First-principles data

PBE predicts that Ta2NbSi6 (space group C222, no. 21) has a mean bond length at the Nb site for 10-fold coordination of 2.713 angstrom.
r²SCAN gives Ti2ZrNbSi8 (space group Cm, no. 8) a mean bond length at the Nb site for 10-fold coordination of 2.750 angstrom and a mean bond length at the Zr site for 10-fold coordination of 2.757 angstrom.